Computed values

HSE06 ΔSCF on r2SCAN+rVV10 geometries predicts that an O atom (bonded to 2 H, and to Ga of the surface; donating an H bond to O) of intact adsorbed H2O on OH-terminated amorphous InGaZnO4 (6.9 OH nm⁻²) (adsorbed at a surface density of 0.86 × 10¹⁴ per cm²) (remark: not checked against measurements; one small patch, and a learned potential made the glass; the surface is metastable, as it has a lower form) has a core-level O 1s binding-energy shift (relative to O bonded to 2 H in gaseous H2O) of -2.14 eV.

transition-state theory on rev-vdW-DF2//r2SCAN+rVV10 predicts that Co(CO)3(NO) adsorbed on methylated amorphous SiO2 with 2.8 × 10¹⁴ Si-CH3/cm² and 1.4 × 10¹⁴ OH/cm² (SiOCH model) (1.45 nm² supercell, gas pressure 10 Pa) (remark: not checked against measurements; one patch of a glass that a learned potential made; the slab may have a lower form) has a log10 of the equilibrium fractional coverage by the intact molecule, ignoring reactions (250 °C) of -9.8.